Computed values

Compound	Symmetry	System	Theory	Result
Pb3MgSr2	Cm	-	DFT-HSE06	E_form -0.5 eV atom⁻¹
V2SnS6	C2/m	spins ferromagnetic	r²SCAN+D3(BJ)	magnetic moment per atom 0.2 μB per atom